Computed values

Q: What does ωB97M-V/SMD//B3LYP-D4 give for the attack of OH⁻ on Si(CH2SiH3)(OH)2-CH2SiH3 (a cluster representing SiC or SiCO) with Si–C cleavage in water (explicit solvation by 3 further H2O, 1 mol dm⁻³ etchant, by an associative mechanism) (remark: this method missed its lab check)?
A: The gas-phase electronic term ΔE‡_gas of the Gibbs energy of activation at 25 °C is 55.9 kJ mol⁻¹, the continuum solvation contribution to ΔG‡ at 25 °C is 51.1 kJ mol⁻¹, the ZPE contribution to ΔG‡ at 25 °C is 0.1 kJ mol⁻¹, the thermal enthalpy contribution to the Gibbs free energy of activation at 25 °C is -3.6 kJ mol⁻¹ and the ΔG‡ − ΔH‡ at 25 °C (entropic term, −TΔS‡) is 7.4 kJ mol⁻¹.